First-principles data

* elementary step CH$_{3}$C* → CH$_{3}$* + C* on NbSi$_{2}$(10-12) with Si termination: rev-vdW-DF2 (remark: this method missed its lab check; the surface itself rearranges) E$_{TS}$ − E$_{IS}$, with the adsorbed reactant as initial state 2.15 eV
* elementary step COOH* + * → CO$_{2}$* + H* on RuAl(100) with Al termination: optB88-vdW//rev-vdW-DF2 (remark: the same calculation in rev-vdW-DF2 missed its lab check) E$_{TS}$ − E$_{IS}$, with the adsorbed reactant as initial state 1.41 eV